{"compound": "gas-phase dissociative ionization e⁻ + ZnEt(SMe) → ZnEt + SMe⁺ (rearranged) + 2 e⁻", "method": "r²SCAN-D4//ωB97X-D3(BJ)", "remark": "not checked against measurements", "thermochemical threshold energy at 0 K [eV]": 11.21}
{"compound": "gas-phase dissociative ionization e⁻ + SnCl2(NMe3) → SnCl2⁺ + NMe3 + 2 e⁻", "method": "CCSD(T)//ωB97X-D3(BJ)", "remark": "not checked against measurements", "thermochemical threshold energy at 0 K [eV]": 11.23}
{"compound": "gas-phase dissociative ionization e⁻ + Cr(C2Me2)(CO)4 → Cr(C2Me2)(CO)3⁺ + CO + 2 e⁻", "system": "C2Me2: 2-butyne", "method": "PBE0-D3(BJ)//ωB97X-D3(BJ)", "remark": "not checked against measurements; a ground state's spin is unsure", "thermochemical threshold energy at 0 K [eV]": 8.58}
{"compound": "the gas-phase ion-pair formation e⁻ + Ni(OH)(iPr-amd) → Ni(iPr-amd)⁺ + OH⁻ + e⁻", "system": "iPr-amd: N,N'-diisopropylacetamidinato", "method": "B2GP-PLYP-D3(BJ)//ωB97X-D3(BJ)", "remark": "not checked against measurements", "thermochemical threshold energy at 0 K [eV]": 7.99}
{"compound": "gas-phase dissociative ionization e⁻ + Nb(O)Et3 → Nb(O)Et2⁺ + C2H5 + 2 e⁻", "method": "PBE0-D3(BJ)//ωB97X-D3(BJ)", "remark": "not checked against measurements", "thermochemical threshold energy at 0 K [eV]": 8.97}
{"compound": "the gas-phase dissociative ionization e⁻ + TeCl(NiPr2) → Te(NiPr2) + Cl⁺ + 2 e⁻", "method": "r²SCAN-D4//ωB97X-D3(BJ)", "remark": "not checked against measurements", "thermochemical threshold energy at 0 K [eV]": 15.75}